Crystal  Symmetry  Case  Method  Relaxation volume difference ΔΩ_rel (pair minus sum of isolated defects) [Å^3]  Maximum host-atom displacement [Å]  Si Bader charge [e]  Shortest Si-Cu interatomic distance [Å]  off-center displacement of Si [Å]
copper  Fm-3m  pair of Si atoms, each substituting for Cu,, supercell of 108 sites, pair distance 2.72 Å, ideal sites 2.53 Å apart, 4 shared host neighbours  DFT (r2SCAN)  0.3  0.04  0.11  2.45  0.10